Simulation summary

When an ordered monolayer of the carboxylic acid C7H6O2 (R-COOH → RCOO* + ½ H2, R = phenyl) on clean Ta-terminated θ-TaN(0001) (coverage 3.84 molecules nm⁻², 2 per surface cell) is calculated with BEEF-vdW on rev-vdW-DF2 geometries (remark: this kind of calculation missed its lab check; such changes were mostly too negative; a carboxylate has bent over, and binds through its carbon too; a ring has leant over, and binds through its carbons), the work function difference (coated minus uncoated) is -1.61 eV. When an ordered monolayer of the alcohol C8H18O (R-OH → RO* + ½ H2, R = octyl) on bare Ag(111) (5.56 molecules per nm², 2 per cell) is calculated with rev-vdW-DF2 (remark: this kind of calculation missed its lab check; such changes were mostly too negative), the work function difference (coated minus uncoated) is -0.78 eV. We ran r2SCAN+rVV10 on rev-vdW-DF2 geometries on an ordered monolayer of the phosphonic acid C6H7O3P (R-PO(OH)2 → RPO3H* + ½ H2, R = phenyl) on clean Rh(111) (coverage 4.02 molecules nm⁻², 2 per surface cell) (remark: this kind of calculation missed its lab check; such changes were mostly too negative) and found that its work function difference (coated minus uncoated) is -1.65 eV. We ran rev-vdW-DF2 on an ordered monolayer of the phosphonic acid C11H25O4P (R-PO(OH)2 → RPO3H* + H*, R = 11-hydroxyundecyl, H* on a surface anion) on bare AlN(10-10) (2.59 molecules per nm², 2 per cell) (remark: this kind of calculation missed its lab check; such changes were mostly too negative; protons moved, so the layer isn't quite the equation's product) and found that its change in work function after coating, taken as the vacuum-level step with band bending neglected is 0.64 eV. We ran optB88-vdW on rev-vdW-DF2 geometries on an ordered monolayer of the phosphonic acid C11H25O3P (R-PO(OH)2 → RPO3H* + H*, R = undecyl, H* on a surface anion) on clean GaN(10$\bar{1}$0) (coverage 3.04 molecules nm⁻², 1 per surface cell) (remark: this kind of calculation missed its lab check; such changes were mostly too negative; protons moved, so the layer isn't quite the equation's product) and found that its change in work function after coating, taken as the vacuum-level step with band bending neglected is 0.45 eV. We ran optB88-vdW on rev-vdW-DF2 geometries on an ordered monolayer of the phosphonic acid C6H2F5O3P (R-PO(OH)2 → RPO3H* + ½ H2, R = pentafluorophenyl) on bare W(110) (2.83 molecules per nm², 1 per cell) (remark: this kind of calculation missed its lab check; such changes were mostly too negative; noisy by about 0.05 eV) and found that its work function difference (coated minus uncoated) is -1.04 eV. We ran rev-vdW-DF2 on an ordered monolayer of the alcohol C10H5F17O (R-OH → RO* + ½ H2, R = 1H,1H,2H,2H-perfluorodecyl) on clean Ru(0001) (coverage 3.17 molecules nm⁻², 2 per surface cell) (remark: this kind of calculation missed its lab check; such changes were mostly too negative) and found that its work function difference (coated minus uncoated) is 0.02 eV. When an ordered monolayer of the thiol C6HF5S (R-SH → RS* + H*, R = pentafluorophenyl, H* on a surface anion) on clean (101) facet of anatase-phase TiO$_{2}$ (coverage 2.58 molecules nm⁻², 1 per surface cell) is calculated with r2SCAN+rVV10 on rev-vdW-DF2 geometries (remark: this kind of calculation missed its lab check; such changes were mostly too negative), the change in work function after coating, taken as the vacuum-level step with band bending neglected is 0.42 eV. When an ordered monolayer of the amine C12H27N (R-NH2 → RNH2*, R = dodecyl) on bare CoSi2(111), ending in a Si-Co-Si trilayer (coverage 5.47 molecules nm⁻², 2 per surface cell) is calculated with BEEF-vdW on rev-vdW-DF2 geometries (remark: this kind of calculation missed its lab check; such changes were mostly too negative; not every molecule is bonded to the surface), the work function difference (coated minus uncoated) is -2.70 eV. We ran r2SCAN+rVV10 on rev-vdW-DF2 geometries on an ordered monolayer of the phosphonic acid C12H11O3P (R-PO(OH)2 → RPO3H* + H*, R = biphenyl-4-yl, H* on a surface anion) on bare SnO$_{2}$(110) in the rutile structure (coverage 3.11 molecules nm⁻², 2 per surface cell) (remark: this kind of calculation missed its lab check; sensitive to the slab's thickness; such changes were mostly too negative; a proton has passed between the heads, so the equation gives their average form) and found that its change in work function after coating, taken as the vacuum-level step with band bending neglected is -1.90 eV. We ran rev-vdW-DF2 on an ordered monolayer of the phosphonic acid C12H11O3P (R-PO(OH)2 → RPO3H* + ½ H2, R = biphenyl-4-yl) on clean Cu(100) (coverage 3.94 molecules nm⁻², 2 per surface cell) (remark: this kind of calculation missed its lab check; such changes were mostly too negative) and found that its work function difference (coated minus uncoated) is -1.35 eV. When an ordered monolayer of the phosphonic acid C6H7O3P (R-PO(OH)2 → RPO3* + H2, R = phenyl) on bare NiAl(110) (4.33 molecules per nm², 2 per cell) is calculated with r2SCAN+rVV10 on rev-vdW-DF2 geometries (remark: this kind of calculation missed its lab check; such changes were mostly too negative), the work function difference (coated minus uncoated) is -2.33 eV.